When a zirconium-site vacancy (V_{Zr}) in m-ZrO₂ (charge -3, spin 1/2, about C1 symmetry, nucleus: Zr with 7 O at 1.92 to 2.32 Å, 2.12 Å from the atom with the most spin) is calculated with DFT-HSE06 (remark: this charge is never the stable one), the ⁹¹Zr nuclear quadrupole coupling constant (NQCC) is -32.4 MHz, the quadrupolar asymmetry parameter ηQ is 0.28, the spin-up minus spin-down electron count in the atom's Voronoi cell is -0.013 electrons, the site-projected net spin of s character (PAW sphere) is -0.002 electrons and the atomic d spin population ρd (PAW sphere) is -0.010 electrons.